{"formula": "the transition state of the gas-phase abstraction MoOF4 + SiCl3 → MoOF3 + SiCl3F", "case": "doublet path", "xc": "ωB97X-D3(BJ)", "net spin population (α − β) on the first reactant moiety": 0.34}
{"formula": "an intermediate of the gas-phase ligand exchange MoCl4 + BH3 → MoHCl3 + BH2Cl", "case": "triplet, with both the old and the new bonds", "xc": "ωB97X-D3(BJ)", "net spin population (α − β) on the first reactant moiety": 1.96}
{"formula": "the reactant complex of the gas-phase abstraction CuCl + SiCl3 → Cu + SiCl4", "case": "doublet", "xc": "ωB97X-D3(BJ)", "net spin population (α − β) on the first reactant moiety": 0.46}
{"formula": "Ir(C2H5)F5···Zn(C2H5)F product complex formed by gas-phase ligand exchange between IrF6 and Zn(C2H5)2", "case": "quartet state", "xc": "ωB97X-D3(BJ)", "net spin population (α − β) on the first reactant moiety": 2.07}
{"formula": "PtHF5···AlH2F product complex formed by gas-phase ligand exchange between PtF6 and AlH3", "case": "triplet multiplicity", "xc": "ωB97X-D3(BJ)", "net spin population (α − β) on the first reactant moiety": 1.05}
{"formula": "reactant complex of the gas-phase abstraction Ti(N(CH3)2)4 + H → Ti(CH3NCH2)(N(CH3)2)3 + H2", "case": "in the doublet electronic state", "xc": "ωB97X-D3(BJ)", "net spin population (α − β) on the first reactant moiety": 0.80}
{"formula": "encounter complex of WCl5 and Si(O)(OSiH3)2 on the gas-phase pathway to W(OSiCl(OSiH3)2)Cl4", "case": "doublet; second reactant: a molecular model of a silanone, which is an Si=O; surface modeled: silica", "xc": "ωB97X-D3(BJ)", "net spin population (α − β) on the first reactant moiety": 0.98}
{"formula": "reactant-side complex on the gas-phase abstraction pathway from AlH(CH3)2 + H to AlH(CH2)(CH3) + H2", "case": "in the doublet electronic state", "xc": "ωB97X-D3(BJ)", "net spin population (α − β) on the first reactant moiety": 0.69}
{"formula": "the product complex of the gas-phase ligand exchange RuF5 + AlCl3 → RuClF4 + AlCl2F", "case": "quartet", "xc": "ωB97X-D3(BJ)", "remark": "spin-contaminated", "net spin population (α − β) on the first reactant moiety": 2.69}
{"formula": "transition state of the gas-phase ligand exchange Co(acac)2 + AlH3 → CoH(acac) + AlH2(acac)", "case": "quartet path, step 2 of 2; acac: acetylacetonate", "xc": "ωB97X-D3(BJ)", "net spin population (α − β) on the first reactant moiety": 2.85}